Simulation summary

With WC, we obtain for orthorhombic CoCuPt₈ [#65] (remark: doubtful: it includes the strain energy of another functional's geometry) an energy of mixing from CoPt4 and CuPt4 in the I4/mmm structure of 26.11 meV/atom.